| compound | space group | method | result |
|---|---|---|---|
| CaYPdAg | F-43m, no. 216 | DFT-HSE06 | minimum optical phonon frequency ω$_{min}$ at the Γ point (imaginary modes negative) 60.98 1/cm |
| Rh$_{3}$MgIn$_{2}$ | P-3m1, no. 164 | PBEsol+DMFT | largest local d moment surviving at long times in the paramagnet 0.045 μB; maximum equal-time d-shell moment 1.110 μB; quasiparticle mass enhancement factor m*/m$_{b}$ 1.129 |